Simulation summary

formula; symmetry; system; method; remark; result
amorphous InGaZnO_x (In/Ga/Zn molar ratio 3/1/2); -; "O atom (bonded to 1 In, 1 Ga and 2 Zn; 2.77 Å from the defect) at an O vacancy holding one H (charge +1; as H on metal; the missing O was bonded to 1 In and 3 Zn; nearest metals Zn at 2.0 Å, In at 2.1 Å, Zn at 2.4 Å, Zn at 2.5 Å and Zn at 3.4 Å)"; HSE06 on r2SCAN geometries; "such values missed their lab check; a learned potential made the glass"; ¹⁷O QCC (C_Q) 2.80 MHz
bilayer of PtSSe (S-Pt-Se from the bottom) on H-MoTe2 in AbA AcB stacking; -; atomic planes listed from the bottom, A/B/C for anions, layers strained to share one in-plane unit cell; LDA; not checked against measurements; "relative stacking energy (AbA BaC set to zero) 100.15 meV per unit cell; d_int (distance between the layers' facing atomic planes) 3.805 Å; Δφ (electrostatic potential in vacuum, above minus below) 477.7 mV"
gaseous WF3Cl2⁺; -; singlet, cation of: dichlorotrifluorotungsten; ωB97X-D3(BJ); -; "θ_min(F–W–F) 86 °; widest angle at tungsten between two W–F bonds 171 °"
dissociation of adsorbed Mo(NH)I into adsorbed Mo(NH) and I on Mo/N-terminated β-Mo2N(001); -; -; r2SCAN+rVV10//rev-vdW-DF2; "the same calculation in rev-vdW-DF2 missed its lab check; the program warned about an electronic state"; forward barrier E_a,fwd, referenced to the adsorbed reactant 0.48 eV
indium gallium oxide (amorphous, 1 In per 2 Ga); -; "Ga atom (bonded to 4 O; 2.40 Å from the defect) at an O vacancy (charge +2; the missing O was bonded to 2 In and 2 Ga; nearest metals In at 2.1 Å, Ga at 2.4 Å, Ga at 2.5 Å, In at 2.5 Å and Ga at 3.6 Å)"; HSE06 on r2SCAN geometries; "such values missed their lab check; a learned potential made the glass"; ⁷¹Ga NMR quadrupolar coupling parameter C_Q 33.6 MHz
a-InGaZnO4 cooled at a rate of 3 × 10¹² K/s; -; O atom (bonded to 1 In, 1 Ga and 1 Zn at 1.82 to 2.03 Å), pristine, quenched model 2; r²SCAN; "such values missed their lab check; a learned potential made the glass"; "¹⁷O QCC (C_Q) 5.42 MHz; η (EFG) 0.37"
a-Al2O3 with an OH site density of 7.2 sites/nm²; -; "reaction [C6H4N3]* + MoO2Cl2 → Cl* + [C6H4N3]MoO2Cl at a full inhibitor layer of benzotriazole (bound by benzotriazole + OH* → C6H4N3* + H2O; 3.6 per nm²), supercell area of 1.11 nm²"; r2SCAN+rVV10; "not checked against measurements; one patch of a glass that a learned potential made; the slab has a lower form"; "reaction energy before product desorption, relative to the separated reactants -0.15 eV; ΔE_r for non-interacting reactants going to non-interacting products 0.87 eV"
zinc-blende AlAs; F-43m; Sb on Al's site, charge +2, no free-carrier scattering, 1e20 defects/cm³; PBEsol (partly with r2SCAN force constants) + T-matrix and Boltzmann transport; "the same calculation in r2SCAN missed its lab check on dopants that give free carriers; the defect's scattering is probably a little low; from a small supercell, whose images affect the defect strongly"; "average inverse phonon lifetime due to defects at 0.5 THz 0.040 ns⁻¹; average inverse phonon lifetime due to defects at 1 THz 1.0 ns⁻¹; average inverse phonon lifetime due to defects at 1.5 THz 11 ns⁻¹; average inverse phonon lifetime due to defects at 2 THz 88 ns⁻¹; average inverse phonon lifetime due to defects at 3 THz 63 ns⁻¹; average inverse phonon lifetime due to defects at 4 THz 39 ns⁻¹"
(-111)-oriented monoclinic HfO2 after surface hydroxylation (2.3 × 10¹⁴ terminal and 2.3 × 10¹⁴ bridging OH groups/cm²); -; "surface Hf atom (bonded to 6 O, and to O of the adsorbate; 1.6 Å below the adsorbate-free surface's top heavy atom; one of 2 alike) beside the adsorbed product of the step O-H* + MoO2Cl2 → O-MoO2Cl* + HCl, 0.76 nm⁻² coverage"; HSE06 ΔSCF on r2SCAN+rVV10 geometries; "its lab check passed, but had no case like this; its calibration, in a metal, may not carry over; the product may have lower forms; less sure for a transition metal in a compound"; BE(Hf 4f7/2) relative to E_vac of the surface prior to adsorption (single-line experimental calibration) 21.48 eV
SiF(CH3)2* → Si(CH3)2* + F* on Ir(111); -; -; optB88-vdW//rev-vdW-DF2; the same calculation in rev-vdW-DF2 missed its lab check; forward barrier E_a,fwd, referenced to the adsorbed reactant 1.35 eV
the aqueous cleavage of the Si-Ge bond of Si(GeH3)(OH)2-GeH3 (a cluster model of SiGe) by F⁻; -; 3 further explicit waters, etchant at 1 mol/L, associative path; PBE0-D3(BJ)/SMD//B3LYP-D4; "this method missed its lab check; the change with temperature is unreliable; ωB97M-V's barriers for Ge and SiGe are far above those from measured etch rates"; log10 of the pseudo-first-order Eyring rate constant per bond in s⁻¹ at 80 °C and 1 mol/L etchant 4.2
ZnO (P63mc) with Ga on 6.25% of the Zn sites (2.6×10²¹ cm⁻³); -; periodic array of neutral dopants, at the undoped r2SCAN lattice, no spin-orbit coupling; LAK on r2SCAN geometries; not checked against measurements; ε_F − ε_c 1.736 eV